## AlN(0001) with 0.75 ML OH and 0.25 ML H₂O together capping every top Al atom, surface O atom (bonded to Al, and to B of the adsorbate; level with the adsorbate-free surface's top heavy atom) beside intact adsorbed BCl3, surface coverage 1.00 nm⁻²
r2SCAN+rVV10 results
remark: the slab has an unscreened polarization field; the surface is metastable, as it has a lower form; a bond of the surface opens
d_O-Al: 1.73 Å
surface–adsorbate O–B bond length: 1.35 Å